DFT results

Formula & Space group & System & Theory & Remark & Result & measured \\
\hline
monoclinic Ge4NiPtRu2 & Pm & Au dopant on a Ru site (Au_Ru) (site 1 of 2), 25% Au & PBEsol+DMFT & - & maximum long-time d-shell magnetic moment in the paramagnetic phase 0.090 μB; instantaneous d-shell moment (maximum over sites) 1.450 μB & - \\
hexagonal FeHf6In2 & P-62m & - & r²SCAN & - & electronic density of states near the Fermi level (within about 0.4 eV) 0.959 states/eV per atom & - \\
monoclinic CoTaTe2 & P21/c & 2D slab, 1 layer & r2SCAN+D3(BJ) & - & cleavage energy Ecl 0.5 J/m^2 & - \\
(101)-oriented tetragonal Ba3Mg2 surface & P4/mmm & 4.2 Å film & r²SCAN & - & electronic density of states near the Fermi level (within about 0.2 eV) 1.737 states/eV per atom & - \\
rhombohedral stannic selenide (SnSe2) & R-3m & 2D slab, 3 layers & r2SCAN+D3(BJ) & - & EA 5.5 eV & SnSe2 (P-3m1): electron affinity 5.18 eV (n-type) \\
orthorhombic Ni3RhY4 & Pmm2 & - & GGA-PBEsol & - & electronic density of states near the Fermi level (within about 0.4 eV) 0.713 states/eV per atom & - \\
(11-20)-oriented hexagonal AuC2SV4 surface & P-6m2 & 4.5 Å film & GGA-PBEsol & - & electronic density of states near the Fermi level (within about 0.2 eV) 0.829 states/eV per atom & - \\
Ti2Au2AlGa3 & Fmmm & - & MS0 & doubtful: it includes the strain energy of another functional's geometry & formation energy per atom -0.6 eV per atom & - \\
(100)-oriented tetragonal CaRhSb2 surface & P4/nmm & 10.8 Å film & r²SCAN & - & surface energy per unit area 0.7 J/m^2 & - \\
(11-20)-oriented rhombohedral Pd3Sc2Sn2 surface & R3m & 11.3 Å film & r2SCAN+SOC & - & electron work function 4.0 eV & - \\
AgAu5 & - & thin film exposing the (10-10) face, about 9 Å thick ({11-20} on the underlying hexagonal axes), with Cu for the outermost Au & GGA-PBEsol & doubtful & electronic density of states near the Fermi level (within about 0.2 eV) 0.250 states/eV per atom & - \\
(110)-oriented tetragonal Co3Fe3Ni2Pt2 surface & P4mm & 7.9 Å film & EAM (force field) & - & surface energy per unit area 2.1 J/m^2 & - \\